G0W0@r²SCAN + r²SCAN relaxation energies gives H<sub>P</sub> in cubic ordered Ga<sub>0.75</sub>Al<sub>0.25</sub>P (P-43m) (ordered alloy) (remark: not converged with the cell's size; not checked against measurements) a (2+/0) level relative to the valence band maximum of 0.98 eV.
HSE06+D3(BJ)//r²SCAN+rVV10 gives gold cluster (n = 6) on a monolayer MoTe<sub>2</sub> support (most stable structure located, not reacted with the substrate) (remark: the same calculation in r2SCAN+rVV10 missed its lab check; the flat form isn't level) an E<sub>b</sub>/n relative to isolated adatoms (positive = attractive) of 1.10 eV, an average binding energy per atom of the supported cluster, free-atom reference (positive = bound) of 2.48 eV and an energy required to break up into separate 4- and 2-atom clusters on the surface of 1.95 eV.
harmonic transition-state theory on r²SCAN+rVV10//rev-vdW-DF2 gives the reaction Rh(acac)(cod)* → Rh(cyclo[CH2CH2CHCHCH2CHCHCH])(acac)* + H* on Rh(111) precovered with 5.1 O per nm² (1.57 nm² cell, acac: acetylacetonate, cod: 1,5-cyclooctadiene) (remark: the same calculation in rev-vdW-DF2 missed its lab check on clean surfaces' barriers; the slab's lower magnetic state isn't used; may be too fast, as any rise to the separated fragments isn't counted) a log₁₀ of the forward rate constant k<sub>f</sub> (s⁻¹) at 200 °C of 5.2, a log₁₀ of the forward rate constant k<sub>f</sub> (s⁻¹) at 300 °C of 6.5 and a log₁₀ of the forward rate constant k<sub>f</sub> (s⁻¹) at 400 °C of 7.4.
LAK on r²SCAN geometries predicts that an O atom (of a hydroxyl; neighbours Ga at 1.89 Å (which has 4 O), In at 2.23 Å (6 O); H at 0.975 Å; 0.98 Å from the defect) at interstitial H (charge +1; as a hydroxyl; nearest metals Ga at 2.5 Å, In at 2.7 Å, In at 3.0 Å, Zn at 3.0 Å and Ga at 3.1 Å) in amorphous indium gallium zinc oxide with an atomic ratio of In:Ga:Zn = 1:2:1 (remark: such values missed their lab check; a learned potential made the glass; the sign means little, as η is near 1) has a ¹⁷O quadrupolar coupling constant C_Q of -6.13 MHz and a quadrupolar asymmetry parameter η<sub>Q</sub> of 0.88.
PBEsol (partly with r²SCAN force constants) + T-matrix and Boltzmann transport gives As<sub>i</sub> in zinc blende GaP (charge -1, defect conc. 1E20 cm-3, w/o free-carrier scattering) (remark: the same calculation in r2SCAN missed its lab check on dopants that give free carriers; the defect's scattering is probably a little low; from a small supercell, whose images affect the defect strongly) a LTC at 300 K with the defect modelled as massless and altering only the interatomic force constants of 22.1 W/m·K.
r²SCAN with semicore states gives an O atom (bonded to 1 In and 3 Zn at 1.99 to 2.23 Å) in a-InZnO (In:Zn = 1:2) (melt-quench model no. 7, without defects) (remark: such values missed their lab check; a learned potential made the glass) a ¹⁷O quadrupolar coupling constant C_Q of 1.94 MHz.
PBEsol ΔSCF on r²SCAN+rVV10 geometries predicts that a C atom (in C2H9N2Si; bonded to 3 H and N; one of 2 alike) of the adsorbed product of the step O-SiH(NMe2)2* + NH3 → O-SiH(NH2)(NMe2)* + HNMe2 (earlier: SiH(NMe2)3 binds at O-H and loses NMe2 as HNMe2) on (101)-oriented α-cristobalite SiO<sub>2</sub> with a single-silanol surface concentration of 4.9 × 10¹⁴ cm⁻² (coverage 0.61 × 10¹⁴ cm⁻²) (remark: its lab check passed, but had no case like this; the product may have lower forms) has a binding energy E<sub>b</sub> of the carbon 1s level with respect to the vacuum level of the surface without adsorbates (calibrated to one measured line) of 291.09 eV.
r²SCAN + one-dimensional multiphonon theory with HSE06 coupling predicts that Ag<sub>Si</sub> in zinc blende Si<sub>0.5</sub>Ge<sub>0.5</sub> (ordered compound, not a random alloy, M<sub>tot</sub>(q = 0) = 1 μB, M<sub>tot</sub>(q = -1) = 2 μB) (remark: the spin is unsure; the carrier changes its orbital on the way; from an extrapolated curve; other routes probably dominate; such values missed their lab check badly, and real capture can be far faster) has a direct multiphonon hole capture cross-section at 300 K, charge state -1 of 1.4e-18 cm².
r²SCAN ΔSCF on r²SCAN+rVV10 geometries gives a W atom (bonded to 4 N, and to Ir of the surface) of intact adsorbed W(NtBu)2(NMe2)2 on uncovered (111) face of iridium (coverage 0.63 × 10¹⁴ cm⁻²) (remark: its lab check passed, but had no case like this; its calibration, in a metal, may not carry over; less sure for a transition metal in a compound) a W 4f7/2 core-level binding energy relative to E<sub>F</sub> (calibrated against one experimental peak) of 32.53 eV.
LAK on r²SCAN geometries gives an O atom (bonded to 3 Ga at 1.88 to 2.00 Å) in amorphous indium gallium zinc oxide with an atomic ratio of In:Ga:Zn = 1:4:1 (melt-quench model no. 4, without defects) (remark: such values missed their lab check; a learned potential made the glass; the sign means little, as η is near 1) a ¹⁷O quadrupolar coupling constant C_Q of -2.94 MHz.
r²SCAN+rVV10 on r²SCAN geometries predicts that cleavage through a sheet of interstitial H in the (0001) plane of SiC (P63mc) (4H polytype, 6.1 H per nm² or 1 per 2 primitive cells of the plane, neutral cell, cut between atomic planes 1.89 Å apart, with Si outermost on one side and C on the other) (remark: not checked against measurements) has a maximum traction under rigid separation (estimated at the r2SCAN peak-traction opening) of 27.6 GPa and a relative change in peak traction compared with the pure crystal, estimated at the r2SCAN peak opening of -52.5 %.
TASK on r²SCAN geometries gives 3C-SiC (F-43m) with Tl on 6.25% of the C sites (3.0×10²¹ cm⁻³) (periodic array of neutral dopants, at the undoped r2SCAN lattice, no spin-orbit coupling) (remark: not checked against measurements; the valence band edge is ill-defined) a calculated mean energy of the 2nd-lowest spin-majority impurity band within the band gap above the VB edge of 1.72 eV, a calculated lowest energy of the second-lowest majority-spin impurity band in the forbidden gap, measured from the valence-band maximum of 1.26 eV, a calculated top of the second-lowest majority-spin impurity band in the gap above the valence band edge of 2.19 eV, a fractional occupancy of the second-lowest impurity band in the band gap, majority spin of 78 %, a Tl projection of the second majority-spin impurity band up from the bottom of the gap of 32 % and a neighbor-atom character around Tl of the second-lowest in-gap impurity band in the majority-spin channel of 24 %.
ωB97M-V/C-PCM//B3LYP-D4 predicts that the aqueous cleavage of the Si-Ge bond of Si(GeH3)(SiH3)(OH)-GeH3 (a cluster model of SiGe) by HF2⁻ (3 further explicit waters, etchant at 1 mol/L, associative path) (remark: this method missed its lab check; in ωB97M-V/SMD it lies below a neighboring minimum, so is no barrier from that side) has a Gibbs energy ΔG of transition state 3 (hydrogen transfer step) with respect to infinitely separated reactants at 25 °C of 36.4 kJ/mol.
HSE06 on r²SCAN geometries predicts that an O atom (bonded to 1 Ga and 2 Zn; 3.19 Å from the defect) at an O vacancy holding two H (charge +2; as one H on metal and a hydroxyl; the missing O was bonded to 1 Ga and 3 Zn; nearest metals Ga at 1.7 Å, Zn at 2.3 Å, Zn at 2.8 Å, Zn at 3.0 Å and Zn at 3.4 Å) in a-GaZnO (Ga:Zn = 1:2) (remark: such values missed their lab check; a learned potential made the glass) has a ¹⁷O quadrupolar coupling constant C_Q of 4.80 MHz.
DFT-HSE06 gives La on Zr's site next to Ta on Zr's site in monoclinic ZrO2 (P21/c) (charge -1, spin 1/2, about C1 symmetry, nucleus: La with 7 O at 2.27 to 2.46 Å, part of the defect, 3.38 Å from the atom with the most spin) (remark: hardly checked against measurements for such a metal; the isotropic part lacks core polarization) a ¹³⁹La A-tensor principal component (smallest in magnitude) of -0.03 MHz, a ¹³⁹La A-tensor principal component (intermediate in magnitude) of 0.38 MHz and a largest-magnitude principal value of the ¹³⁹La hyperfine tensor of 1.93 MHz.
RPBE on rescaled r²SCAN geometries predicts that a single N atom inserted into amorphous W<sub>64</sub>B<sub>20</sub>N<sub>16</sub> (mean of per-cell values, equilibrium occupation probability of 0.5 for the minimum-energy site, ideal gaseous N<sub>2</sub>) (remark: not checked against measurements; a site's energy may be too low, if the glass itself settled; a most stable site has a host atom moved to another place, and a lower one may have been missed; a cell of the glass isn't fully settled; a learned potential made the glass) has a decimal logarithm of the gas-phase pressure in bar at 25 °C of -14.5, a decimal logarithm of the gas-phase pressure in bar at 100 °C of -9.8 and a decimal logarithm of the gas-phase pressure in bar at 400 °C of -1.4.
DFT-HSE06 predicts that O<sub>i</sub> in ordered Hf<sub>0.5</sub>Zr<sub>0.5</sub>O<sub>2</sub> (Pc) (net magnetization 0 μB (q = +2), 1 μB (q = +1), metastable geometry for q = +2) (remark: one charge is never the lowest (negative U); such energies were too low in their lab check) has a photon energy of vertical emission on electron capture at charge +2, if radiative of 0.95 eV.
ωB97M-V/SMD//B3LYP-D4 predicts that the aqueous-phase reaction of OH⁻ with SiF<sub>3</sub>-SiH(SiH<sub>3</sub>)<sub>2</sub> (Si cluster model) that breaks the Si-Si bond (associative pathway, 3 additional explicit waters, etchant concentration 1 mol/L) (remark: this method missed its lab check) has a Gibbs free energy of the first intermediate (adduct) relative to the separated reactants at 25 °C of -75.8 kJ/mol, a Gibbs free energy of TS2 (Si–Si bond cleavage) relative to the separated reactants at 25 °C of -24.8 kJ/mol, a relative Gibbs energy ΔG of INT2 (bond cleaved, incoming group bound to the central atom, 25 °C, separated reactants as zero) of -40.1 kJ/mol, a Gibbs free energy of intermediate 3 (bond cleaved, new group on the central atom) relative to the separated reactants at 25 °C of -22.5 kJ/mol and a Gibbs free energy of the product complex relative to the separated reactants at 25 °C of -173.9 kJ/mol.
r²SCAN on HSE06 geometries gives the F<sub>i</sub>–Nb<sub>Hf</sub> pair in m-HfO<sub>2</sub> (charge -2, spin 1, about C1 symmetry, nucleus: Nb with 7 O at 2.07 to 2.33 Å, part of the defect and with the most spin) (remark: not checked against measurements) a C<sub>Q</sub>(⁹³Nb) of -58.0 MHz.
HSE06 ΔSCF gives a Si atom (bonded to 4 O at 1.58 to 1.79 Å; 2.3 Å from the defect's centre; 6.2 Å into the amorphous SiO2 from the other interface) at an O vacancy (charge +2; 6.2 Å into the amorphous SiO2 from the interface) in a stack of m-HfO<sub>2</sub>(001)/a-SiO<sub>2</sub> heterostructure (remark: atoms' shifts narrowly missed their lab check; one small model of the interface; includes a wider rearrangement of the stack; not converged with the cell's size; the frozen core made Si's shifts 12% too large in test molecules) a ΔBE (Si 2p, same atom, with defect minus without) of 1.79 eV.
HISS predicts that an As dangling bond (backed by one Al, one Ga and one In) with added NH2 near the interface of Al2O3 on As-terminated In0.5Ga0.5As(001) (in the In<sub>0.5</sub>Ga<sub>0.5</sub>As layer, 0.8 Å from its lower arsenic-terminated (001) boundary with Al<sub>2</sub>O<sub>3</sub> (interface 2)) (remark: one site in one model; shallow levels aren't counted; a lower structure may be missing; the passivant also bonds to other atoms) has a charge state stable throughout the band gap of In<sub>0.5</sub>Ga<sub>0.5</sub>As of 0.00 e.
DFT-r2SCAN predicts that cubic Al-Sc compound Al<sub>3</sub>Sc (Pm-3m) (L1_2 structure, at 4 GPa hydrostatic pressure, uniaxial tension along [111], other stresses relaxed, stress and strain measured from the pressurized state) (remark: past the first instability in r2SCAN) has a transverse strain ε<sub>⊥</sub> orthogonal to [1-10] and the load under an applied tensile strain of 32.5% of -2.1 %.
DFT-r2SCAN predicts that an In atom (bonded to 5 O; 3.50 Å from the defect) at an O vacancy (charge +2; the missing O was bonded to 2 In and 1 Ga; nearest metals Ga at 2.1 Å, In at 2.4 Å, In at 2.4 Å, Zn at 2.9 Å and In at 3.5 Å) in amorphous In-Ga-Zn oxide (In:Ga:Zn = 10:1:1) (remark: such values missed their lab check, which had only other elements; a learned potential made the glass; the sign means little, as η is near 1) has a quadrupole coupling constant C_Q of ¹¹⁵In of -160 MHz and a quadrupolar asymmetry parameter η<sub>Q</sub> of 0.94.
RPBE//rev-vdW-DF2 gives the reaction cyclo[C(CH3)(SiI)CHCHCHCH]* → (MeCp)* + SiI* on Si-terminated HfSi(210) (axes b < c < a) (remark: not checked against measurements) an energy change of the surface reaction, each species adsorbed on its own of -0.35 eV.